cyclo[CH2CH2CH2CHCH] adsorbed on Al/Cu-terminated η2-CuAl(001) (axes b < c < a) was studied in rev-vdW-DF2, where its minimum adsorbate–surface C–Al distance equals 2.02 Å and its longest intra-adsorbate C-C bond length equals 1.57 Å.
Within rev-vdW-DF2, CH3C(CH3)NH adsorbed on Al-terminated Ni2Al3(10-11) is found to have a minimum adsorbate–surface C–Al distance of 2.13 Å, a minimum adsorbate–surface N–Al distance of 1.97 Å, an intramolecular C–C bond length of the adsorbed species of 1.53 Å and a C–N bond length in the adsorbate of 1.52 Å.